compound; system; functional; remark; result
neutral Cr atom interacting with a neutral Te atom in vacuum; lowest electronic state found, relative to the separated-atom limit; scalar-relativistic MP2; not checked against measurements; "interaction potential at an internuclear distance of 1.6 Å 12.60 eV; interaction potential at an internuclear distance of 1.8 Å 3.977 eV; interaction potential at an internuclear distance of 2 Å 0.060 eV; interaction potential at an internuclear distance of 2.2 Å -1.514 eV"
amorphous SiO₂ surface with an OH density of 4.1 nm⁻²; "reaction Mo(CO)6 → Mo(CO)5* + CO at a full inhibitor layer of (dimethylamino)trimethylsilane (bound by SiMe3(NMe2) + H* → SiC3H9* + C2H7N; 2.8 per nm²), surface cell area 1.45 nm²"; ωB97M-V//r²SCAN+rVV10; "not checked against measurements; one patch of a glass that a learned potential made; the slab has a lower form"; "ΔE‡ relative to the separated reactants 1.33 eV; transition-state energy relative to the adsorbed state 1.93 eV; ΔE‡ shift of the TS level by the inhibitor (inhibited − uninhibited, best site on each) 1.12 eV; ΔEr for forming the adsorbed products from the non-interacting reactants 0.72 eV; ΔE, separated reactants → separated products 0.73 eV"